We ran ωB97M-V//ωB97X-D3(BJ) on the gas-phase dissociation CuCp(CNMe) → CuCp + CNMe (CNMe: methyl isocyanide) (remark: not checked against measurements) and found that its bond dissociation energy (BDE) at 0 K is 2.01 eV.
When PH3 on tetragonal MoSi2(112) with Si termination is calculated with detailed balance with unit sticking on RPBE//rev-vdW-DF2 (remark: the same calculation in rev-vdW-DF2 missed its lab check on binding energies), the lg(k_des/s⁻¹) at T = 200 °C is 13.5, the lg(k_des/s⁻¹) at T = 300 °C is 13.7 and the lg(k_des/s⁻¹) at T = 400 °C is 13.8.
We ran r2SCAN on O-site N in amorphous In-Zn mixed oxide ([In]:[Zn] = 5:1) (charge +1, as N bonded to an O, with O bonded to In at 2.15 Å, In at 2.32 Å, and N bonded to Zn at 1.97 Å, In at 2.27 Å, In at 2.31 Å) (remark: a learned potential made the glass; in a larger cell the conduction band may take its electrons) and found that its interatomic distance of the O–N bond is 1.522 Å, its highest local vibrational mode frequency of the defect (harmonic, frozen host) is 732 1/cm, its net Bader charge of that oxygen atom is -0.88 e and its net Bader charge of that nitrogen atom is -0.87 e.
When the product complex of the gas-phase ligand exchange Nb(N(CH3)2)5 + AlH3 → NbH(N(CH3)2)4 + AlH2(N(CH3)2) (singlet) is calculated with ωB97M-V//ωB97X-D3(BJ) (remark: not checked against measurements), the H(298 K) − ΣH(free reactants, 298 K) is -175.1 kJ mol⁻¹.
We ran r²SCAN+rVV10 on a C atom (in C5H6F3O2; bonded to H and 2 C) of reacted trifluoroacetylacetone (enol) (turned into C5H6F3O2 (with H from the slab, on Si)) on Si(100)-(2×1), with one H on each dimer atom (coverage 0.85 per nm²) (remark: other products may be lower) and found that its C-H bond distance is 1.08 Å, its lower end of the C–C bond-length range is 1.34 Å, its maximum C–C bond length is 1.49 Å and its height above the topmost non-hydrogen atom of the adsorbate-free surface is 3.6 Å.
We ran binary-encounter-Bethe (BEB) theory on Hartree-Fock orbitals with an ωB97M-V threshold on gaseous SiF3(OEt) (name: ethoxytrifluorosilane) (remark: not checked against measurements) and found that its Maxwellian electron-impact ionization rate coefficient at Te = 2 eV is 5.3e-17 m³/s, its Maxwellian electron-impact ionization rate coefficient at Te = 3 eV is 6.7e-16 m³/s, its Maxwellian electron-impact ionization rate coefficient at Te = 5 eV is 6.6e-15 m³/s and its Maxwellian electron-impact ionization rate coefficient at Te = 10 eV is 4.9e-14 m³/s.
When gaseous WCl5(NCMe)⁻ (triplet, anion of: (acetonitrile)pentachlorotungsten) is calculated with ωB97X-D3(BJ), the highest Hirshfeld atomic spin density on any Cl atom is 0.14 and the Hirshfeld spin population on the acetonitrile ligand is 0.11.
When the (21-30)-plane 180° domain wall of wz-Al0.546Sc0.454N (an IDB* with a kink every 2½ cells, whose step moves those kinks, one random arrangement of 216 sites) is calculated with HSE06 on r²SCAN+rVV10 geometries (remark: not checked against measurements), the EDW is 191 mJ/m².
We ran RPBE on rescaled PBEsol geometries on the Mo solute atom at the (111) surface of Cu (copper) (Fm-3m) (unreconstructed, with the B step (close-packed, with a triangular microfacet), on the vicinal (332) surface with terraces 11.7 Å wide, one Mo per 7.6 Å of step, relative to Mo in place of a top-layer Cu atom in the terrace's middle) (remark: not checked against measurements; relaxed with another moment than this method's) and found that its site energy E_site of an impurity substituting for a host Cu atom in the step-edge row is 0.31 eV, its site energy of the solute embedded in the lower terrace in place of a top-layer copper atom at the step foot is -0.35 eV, its site energy E_site as an adatom attached to the step edge (bulk reference for the extra host Cu atom) is 0.85 eV and its site energy as a terrace adatom (extra Cu atom referenced to the bulk) is 1.51 eV.
When (cyclopentadienyl)indium adsorbed on a full inhibitor layer of (dimethylamino)trimethylsilane (bound by SiMe3(NMe2) + H* → SiC3H9* + C2H7N; 2.8 per nm²), less one molecule per cell, on a-SiO2 slab with 4.1 surface OH per nm² (1.45 nm² cell) is calculated with r²SCAN+rVV10 (remark: not checked against measurements; one patch of a glass that a learned potential made; the slab has a lower form), the adsorption energy of the intact molecule, negative when bound is -0.58 eV.
When gaseous Zn(C11H22N2PS2)2 (C11H22N2PS2 has SMILES CC(C)P([S-])(=NC(=S)N1CCCC1)C(C)C) (from the crystal with space group P21/c, 4 formula units per primitive cell, an ordered model of a disordered crystal) is calculated with rev-vdW-DF2, the permanent electric dipole moment (μ) is 1.30 D and the Zn-S bond length (avg.) is 2.337 Å.
When substitutional Li on the In site in c-indium(III) oxide (charge -1, spin 1/2, on the In site with 6 O at a mean 2.19 Å, about C1 symmetry, nucleus: In with 6 O at 2.13 to 2.28 Å, 4.77 Å from the atom with the most spin) is calculated with r²SCAN on HSE06 geometries (remark: this charge is never the stable one; the isotropic part lacks core polarization), the ¹¹⁵In isotropic hyperfine constant is -54.2 MHz and the b(¹¹⁵In) (A∥ = a + 2b) is 2.10 MHz.